HSE06 gives C on B's site next to C on B's site in h-BN (space group P63/mmc) (at the measured lattice, charge +1, spin 1/2, about C2v symmetry, nucleus: B with 3 N at 1.43 to 1.47 Å, 2.51 Å from the atom with the most spin, mean of 2 alike) a quadrupole coupling eQVzz/h of ¹¹B of 3.50 MHz, a field-gradient asymmetry η of 0.28, a net spin on the atom (in its Voronoi cell) of 0.019 electrons and a net p spin on the atom (in its PAW sphere) of 0.009 electrons.